DFT results

Formula, Space group, System, Method, Remark, Result
Li4CuNBr2, Immm, -, HISS, doubtful, reciprocal of the direction-averaged inverse hole effective mass 1.214 m₀
MnPdNi2, P4/mmm, -, r²SCAN-L, -, mean density of states in a window of roughly ±0.2 eV centred on E_F 0.659 states/eV per atom; ⟨v_F⟩ 3.842 10⁵ m/s; electron spin polarization in an energy window around E_F -33.89 %; largest local spin magnetic moment μ_spin 3.709 Bohr magnetons
Rb3KO2, P-4m2, -, DFT-PBEsol, -, static relative permittivity 10.2
Ag2Al2SSe3, C2, "+3.6% uniaxial strain along [100], other dimensions held", hybrid DFT (HSE06), -, theoretical band-gap energy 2.34 eV